Computed values

With r²SCAN-D4//ωB97X-D3(BJ), we obtain for the gas-phase dissociative electron attachment e⁻ + SiMe2(OH) → SiMe2 + OH⁻ (remark: not checked against measurements) a thermochemical reaction threshold ΔE(0 K) of 2.89 eV.
Calculations on the gas-phase ion-pair formation e⁻ + Ru(CO)(CNMe) → Ru(CNMe)⁻ + CO⁺ + e⁻ (CNMe: methyl isocyanide) with B2GP-PLYP-D3(BJ)//ωB97X-D3(BJ) (remark: not checked against measurements; a ground state's spin is unsure; spin-contaminated) yield a thermochemical reaction threshold ΔE(0 K) of 15.67 eV.
Calculations on the gas-phase dissociative electron attachment e⁻ + Ti(NMe2)(OH) → Ti(OH)⁻ + NMe2 with B2GP-PLYP-D3(BJ)//ωB97X-D3(BJ) (remark: not checked against measurements) yield a thermochemical reaction threshold ΔE(0 K) of 2.96 eV.
With PBE0-D3(BJ)//ωB97X-D3(BJ), we obtain for the gas-phase dissociative electron attachment e⁻ + PhNMe2 → C7H8N⁻ (SMILES C[N]c1ccccc1) + CH3 (parent molecule: N,N-dimethylaniline) (remark: not checked against measurements) a thermochemical reaction threshold ΔE(0 K) of 1.43 eV.